First-principles data

Mo (space group Im-3m), atomic B adsorbate on the (110)-oriented surface, unreconstructed, with the step along [1-11], on the vicinal (5 4 -1) surface with terraces 11.5 Å wide, one B per 8.1 Å of step, with B in the terrace's middle, bonded to 4 Mo of the terrace | DFT (PBEsol) | perpendicular distance d⊥ above the bulk-terminated terrace 1.17 Å | shortest boron-molybdenum distance 2.07 Å
monoclinic HfO2, O-site P, threefold O site, charge +1, P relaxed off the site, like an interstitial beside a vacancy, no free-carrier scattering, 1e20 defects/cm³ | HSE06 (partly with r2SCAN force constants) + T-matrix and Boltzmann transport (remark: the same calculation in r2SCAN missed its lab check on dopants that give free carriers; the defect's scattering is probably a little low; the host's anharmonic force constants fit less well than usual) | mean phonon scattering rate at 1.5 THz due solely to defect-induced IFC changes 7.2 ns⁻¹ | mean phonon scattering rate at 2 THz due solely to defect-induced IFC changes 28 ns⁻¹ | mean phonon scattering rate at 3 THz due solely to defect-induced IFC changes 72 ns⁻¹ | mean phonon scattering rate at 4 THz due solely to defect-induced IFC changes 86 ns⁻¹ | mean phonon scattering rate at 6 THz due solely to defect-induced IFC changes 130 ns⁻¹ | mean phonon scattering rate at 8 THz due solely to defect-induced IFC changes 130 ns⁻¹
1 ML H(fcc)/Ru(0001), N atom (in a molecule with no bond to the surface; bonded to N and C) of intact adsorbed benzotriazole, coverage 0.99 per nm² | r2SCAN+rVV10 | d_N-N 1.29 Å | d(N–C) 1.38 Å | height h above the top non-H atom of the adsorbate-free slab 3.7 Å
surface reaction MoF5* + Si* → MoF4* + SiF* on the Si-terminated Mo5Si3(110) surface | RPBE//rev-vdW-DF2 (remark: a much lower path may exist) | activation energy relative to the separately adsorbed reactants 1.17 eV
(0001) face of α-quartz (SiO2) carrying 9.7 geminal silanol groups per square nanometre, ordered monolayer of the aminosilane C22H49NSi (O-H* + R-SiMe2(NMe2) → O-SiMe2R* + HNMe2, R = octadecyl), 3.25 molecules per nm², 2 per cell | optB88-vdW on rev-vdW-DF2 geometries (remark: this kind of calculation missed its lab check; such changes were mostly too negative) | Φ_coated − Φ_uncoated (step in E_vac at zero band bending) -1.39 eV
Cl-modified Si(100) (10.2 Cl nm⁻² added to the bare p(2×2) buckled-dimer reconstruction), one impact of a neutral 15 eV Ar atom, incident along the normal, on a line that passes 1.55 Å from Cl 0.7 Å below the top and 1.81 Å from Cl 1.9 Å below the top, slab at 0 K | r2SCAN molecular dynamics (remark: not checked against measurements; one trajectory, not a mean) | number of the slab's original bonds that stay broken between surviving atoms after relaxing 2 | number of new slab bonds among the atoms that stay, after relaxing 2
the reaction Ir(EtCp)(cod)* + O* → Ir(EtCp)* + cyclo[CH(O)CH2CH2CHCHCH2CH2CH]* on Ir(211), cod: 1,5-cyclooctadiene | rev-vdW-DF2 (remark: this method puts whole depositions too far uphill; an adsorbate's ring lies on the surface, and has nearly left its metal) | energy change of the surface reaction, each species adsorbed on its own -0.66 eV
reaction Ni(tmeda)Cl2* + Si* → Ni(tmeda)Cl* + SiCl* on Ni/Si-terminated NiSi(010) (axes b < a < c), tmeda: tetramethylethylenediamine | harmonic transition-state theory on optB88-vdW//rev-vdW-DF2 (remark: the same calculation in rev-vdW-DF2 missed its lab check on barriers; a lower minimum lies just before the saddle; only an estimate, as no saddle converged; further bonds break past the saddle) | base-10 logarithm of the per-site forward rate constant in s⁻¹ at 200 °C and unit coverages 11.8 | base-10 logarithm of the per-site forward rate constant in s⁻¹ at 300 °C and unit coverages 12.0 | base-10 logarithm of the per-site forward rate constant in s⁻¹ at 400 °C and unit coverages 12.1